DFT results

1. the aqueous equilibrium [Ti(C2H3O2)(OH)3(H2O)] + C2H4O2 ⇌ [TiO(C2H3O2)2(H2O)2] + H2O, ligand, in any protonation state: acetate: PBE0-D3(BJ)/SMD//B3LYP-D4 with 12 explicit outer waters (remark: not checked against measurements, and ωB97M-V/SMD's mean absolute error on binding constants is 1.8 log units) log10 of the equilibrium constant at 25 °C 1.0